First-principles data

With r²SCAN, we obtain for an O atom (of a hydroxyl; neighbours Zn at 2.11 Å (which has 3 O), In at 2.16 Å (5 O), Ga at 2.28 Å (5 O); H at 0.965 Å; 0.97 Å from the defect) at interstitial H (charge -1; as a hydroxyl; nearest metals Zn at 2.6 Å, In at 2.7 Å, Ga at 2.7 Å, Zn at 2.8 Å and Ga at 2.9 Å) in amorphous InGaZnO4 with a low mass density of 4.75 g cm⁻³ (remark: such values missed their lab check; a learned potential made the glass; metals trap two of the electrons, and in HSE06 such forms are almost never as stable as charge +1; includes a lasting rearrangement of the glass) a C_Q(¹⁷O) of -6.74 MHz and a quadrupolar asymmetry of 0.65.